Computed values

Ta2Fe3Rh (space group P63/mmc) was studied in DFT-r2SCAN, where its ħω_p equals 2.39 eV, its root mean square (RMS) electron velocity on the Fermi surface equals 1.87 ×10⁵ m/s, its ρλ equals 18.0 ×10⁻¹⁶ Ω m², its ħω_p,min equals 1.83 eV, its maximum plasma energy ħω_p equals 2.62 eV and its figure of merit ρλ along the optimal transport axis equals 15.8 ×10⁻¹⁶ Ω m². Within DFT-r2SCAN, PdAu<sub>3</sub>Bi<sub>4</sub> intermetallic (space group Pmm2, No. 25) is found to have a ħω_p of 6.59 eV, a root mean square (RMS) electron velocity on the Fermi surface of 9.21 ×10⁵ m/s, a ρλ of 10.9 ×10⁻¹⁶ Ω m², a ħω_p,min of 5.10 eV, a maximum plasma energy ħω_p of 7.39 eV and a figure of merit ρλ along the optimal transport axis of 9.04 ×10⁻¹⁶ Ω m².